DFT results

With r2SCAN, we obtain for ZnGa2Se3S [P1] (at 300 K) a cubic-to-harmonic force ratio in percent at classical thermal displacements of 18, a 4ph percentage of the scattering rate of heat-carrying modes of 7 and a coherences' conductivity κC as a percentage of total lattice thermal conductivity of 1.
Calculations on AsCdPSn [Cc] (for T = 300 K) with r2SCAN+rVV10 yield a cubic-to-harmonic force ratio in percent at classical thermal displacements of 18, a 4ph percentage of the scattering rate of heat-carrying modes of 17 and a coherences' conductivity κC as a percentage of total lattice thermal conductivity of 1.
Calculations on IrNiO₆Te [P3̄1c] (for T = 300 K) with r2SCAN+U yield a cubic-to-harmonic force ratio in percent at classical thermal displacements of 13, a 4ph percentage of the scattering rate of heat-carrying modes of 4 and a coherences' conductivity κC as a percentage of total lattice thermal conductivity of 3.
Calculations on HISr [P4/nmm] (for T = 300 K) with r2SCAN+rVV10 yield a cubic-to-harmonic force ratio in percent at classical thermal displacements of 21, a 4ph percentage of the scattering rate of heat-carrying modes of 10 and a coherences' conductivity κC as a percentage of total lattice thermal conductivity of 3.
With r2SCAN+U, we obtain for Ni4Ta2O9 [P-3c1] (at 600 K) a cubic-to-harmonic force ratio in percent at classical thermal displacements of 23, a 4ph percentage of the scattering rate of heat-carrying modes of 8 and a coherences' conductivity κC as a percentage of total lattice thermal conductivity of 16.
With r2SCAN, we obtain for ullmannite-type BiIrSe (for T = 600 K) a cubic-to-harmonic force ratio in percent at classical thermal displacements of 18, a 4ph percentage of the scattering rate of heat-carrying modes of 5 and a coherences' conductivity κC as a percentage of total lattice thermal conductivity of 2.
Calculations on Gd₃InO₆ [R3̄] (for T = 600 K) with r2SCAN yield a cubic-to-harmonic force ratio in percent at classical thermal displacements of 22, a 4ph percentage of the scattering rate of heat-carrying modes of 6 and a coherences' conductivity κC as a percentage of total lattice thermal conductivity of 12.
Calculations on O₂S₂SnSr₂ [C2/m] (for T = 600 K) with r2SCAN yield a cubic-to-harmonic force ratio in percent at classical thermal displacements of 25, a 4ph percentage of the scattering rate of heat-carrying modes of 14 and a coherences' conductivity κC as a percentage of total lattice thermal conductivity of 13.